DFT results

We ran r²SCAN on a neutral nickel-site vacancy (next to 4 Co, 2 Cu and 6 Ni) in monoclinic CoNi4Cu3 (No. 10) (32-atom supercell) and found that its near-Fermi-level density of states (DOS, window half-width ≈ 0.4 eV) is 0.995 states/eV per atom, its electron spin polarization in an energy window around E_F is -58.10 %, its total spin moment per cell is 15.07 μ_B and its max. atomic spin moment m_s is 2.038 μ_B.
When iron-site zirconium (next to 4 Fe and 4 Si) in cubic Fe3Si (No. 225) (on 1 of 24 sublattice sites) is calculated with BEEF-vdW, the near-Fermi-level density of states (DOS, window half-width ≈ 0.4 eV) is 0.844 states/eV per atom, the electron spin polarization in an energy window around E_F is -16.38 %, the total spin moment per cell is 41.67 μ_B and the max. atomic spin moment m_s is 2.518 μ_B.
We ran HSE06 on tetragonal ScZrBi (No. 139) and found that its near-Fermi-level density of states (DOS, window half-width ≈ 0.4 eV) is 0.760 states/eV per atom.
When bismuth-site lead in monoclinic La4BiAsSe2 (No. 10) (16.7% Pb doping) is calculated with PBEsol, the near-Fermi-level density of states (DOS, window half-width ≈ 0.4 eV) is 0.427 states/eV per atom.
We ran HSE06 on hexagonal Mg5Ni (No. 189) and found that its near-Fermi-level density of states (DOS, window half-width ≈ 0.4 eV) is 0.330 states/eV per atom.
We ran r²SCAN on cubic perovskite BaFeO3 and found that its near-Fermi-level density of states (DOS, window half-width ≈ 0.4 eV) is 0.156 states/eV per atom and its max. atomic spin moment m_s is 3.389 μ_B.
We ran r²SCAN+rVV10 on cobalt-site nickel (next to 2 Ge and 2 P) in tetragonal Ca2Co4Ge3P (No. 99) (12.5% Ni doping) and found that its near-Fermi-level density of states (DOS, window half-width ≈ 0.4 eV) is 0.463 states/eV per atom, its electron spin polarization in an energy window around E_F is 7.52 %, its total spin moment per cell is 2.374 μ_B and its max. atomic spin moment m_s is 0.900 μ_B.
When tungsten-site hafnium in rhombohedral Ta2W2Mo (No. 166) (on 1 of 14 sublattice sites) is calculated with r²SCAN, the near-Fermi-level density of states (DOS, window half-width ≈ 0.4 eV) is 0.629 states/eV per atom.